Task: estimate the r²SCAN+rVV10 result for Ba2PdPH (P21/m).
Answer: energy above hull 33 meV/atom, cohesive energy 3.88 eV/atom and density 5.49 g/cm³